Task: estimate the r2SCAN+rVV10//rev-vdW-DF2 result for loss of one H from adsorbed AlH₃(N(CH₃)₃) to adsorbed AlH₂(N(CH₃)₃) plus adsorbed H on the Ru(0001) surface precovered with 9.8 O per nm² (1.02 nm² of surface per periodic cell) (remark: the same calculation in rev-vdW-DF2 missed its lab check on clean surfaces' barriers; the layer rearranges into a higher form than its reference, and a lower one may exist).
Answer: ΔETS relative to the clean surface (gas-phase reference for both) 1.13 eV

Q: What does r²SCAN give for O interstitial near SiO₂ on both polar faces of Al₀.₂₅Ga₀.₇₅N (0.5 Å into the amorphous SiO2 from interface 2, the N face, (000-1), of Al0.25Ga0.75N against SiO2, bonded to 1 Ga + 1 Si at charge +2, bonded to 1 Ga + 1 Si at charge -2) (remark: one site in one model; includes a wider rearrangement of the stack; the defect moves or rebonds away from this site; an unsure charge correction; its depth differs with its charge; the same calculation in HSE06 missed its lab check)?
A: The 0/-2 trap level above the Al₀.₂₅Ga₀.₇₅N valence band edge is 1.66 eV.